Simulation summary

Q: What does LAK on r2SCAN geometries give for an In atom (neighbours O at 2.11, 2.11, 2.18, 2.24, 2.25 and 2.32 Å; nearest metal Zn at 2.93 Å; 4.83 Å from the defect) at an O vacancy (charge +1; the missing O was bonded to 1 Ga and 2 Zn; nearest metals Ga at 1.7 Å, Zn at 2.1 Å, Zn at 2.4 Å, Ga at 3.2 Å and Ga at 3.4 Å) in InGaZnO<sub>4</sub> with an amorphous structure (remark: a learned potential made the glass; it may ionize in a larger cell; this form is never the stable one in HSE06)?
A: The s-projected atomic spin population (PAW sphere) is 0.008 electrons, the p-electron spin moment of the atom within its PAW sphere is 0.004 electrons and the d-orbital spin population in the atom's PAW sphere is 0.001 electrons.

Task: estimate the LAK on r2SCAN geometries result for an In atom (neighbours O at 2.06, 2.09, 2.11, 2.11 and 2.23 Å; nearest metal Ga at 2.96 Å; 4.76 Å from the defect) at an O vacancy (charge +1; the missing O was bonded to 1 In and 2 Ga; nearest metals Ga at 1.7 Å, In at 1.9 Å, Ga at 2.5 Å, Ga at 3.3 Å and In at 3.4 Å) in indium gallium oxide (amorphous, 1 In per 1 Ga) (remark: a learned potential made the glass; this form is never the stable one in HSE06).
Answer: s-projected atomic spin population (PAW sphere) 0.001 electrons, p-electron spin moment of the atom within its PAW sphere 0.002 electrons and d-orbital spin population in the atom's PAW sphere 0.001 electrons

Q: What does DFT-r2SCAN give for a Zn atom (neighbours O at 1.96, 1.97, 1.99 and 2.01 Å; nearest metal Zn at 2.86 Å; 5.09 Å from the defect) at an O vacancy (charge +1; the missing O was bonded to 1 Ga and 3 Zn; nearest metals Ga at 1.9 Å, Zn at 2.5 Å, Zn at 2.6 Å, Zn at 2.7 Å and Ga at 3.6 Å) in gallium zinc oxide (amorphous, 1 Ga per 1 Zn) (remark: a learned potential made the glass; this form is never the stable one in HSE06)?
A: The s-projected atomic spin population (PAW sphere) is 0.002 electrons, the p-electron spin moment of the atom within its PAW sphere is 0.002 electrons and the d-orbital spin population in the atom's PAW sphere is 0.001 electrons.

Q: What does HSE06 on r2SCAN geometries give for a Ga atom (neighbours O at 1.83, 1.85 and 1.90 Å; nearest metal Ga at 3.10 Å; 1.89 Å from the defect) with the most spin in its sphere at an O vacancy (charge +1; the missing O was bonded to 3 Ga; nearest metals Ga at 1.9 Å, Ga at 1.9 Å, Ga at 2.1 Å, Ga at 3.5 Å and Ga at 3.6 Å) in amorphous In-Ga-Zn-O (In:Ga:Zn = 1:3:2) (remark: a learned potential made the glass; this form is never the stable one in HSE06)?
A: The s-projected atomic spin population (PAW sphere) is 0.157 electrons, the p-electron spin moment of the atom within its PAW sphere is 0.128 electrons and the d-orbital spin population in the atom's PAW sphere is 0.003 electrons.